DFT results

(110)-oriented rock-salt BaSe surface (Fm3̄m, No. 225), 9.3 Å thick film by HSE06@PBE -> electron affinity (EA) 1.73 eV; vs experiment: BaSe (cubic, Fm-3m): electron affinity = 0.95 eV (298 K)
(010)-oriented α-PbO2-type SnO₂ surface, 5.8 Å thick film by PBE -> electron affinity (EA) 6.24 eV; vs experiment: SnO2 (P42/mnm): electron affinity = 4.8 eV
(100)-oriented MgZn₃O₄ surface (Imm2, No. 44), 5.2 Å thick film by PBEsol -> electron affinity (EA) 4.05 eV
(112̄0)-oriented In₂AlPSb₂ surface (P3m1, No. 156), 8.7 Å thick film by LDA -> electron affinity (EA) 4.15 eV